DFT results

With transition-state theory on r2SCAN+rVV10, we obtain for the reaction C5H9O2* → C5H9O* + O* at a full inhibitor layer of pivalic acid (bound by tBuCOOH → C5H9O2* + ½ H2; 3.8 per nm²) on clean ruthenium (0001) surface (lateral cell area: 1.57 nm²) (remark: this method missed its lab check on layers' densities and losses) a forward log10 A (A in s⁻¹, 250 °C) of 13.2 and a 250 °C rate constant in the forward direction, as log10(k/s⁻¹) of 4.8.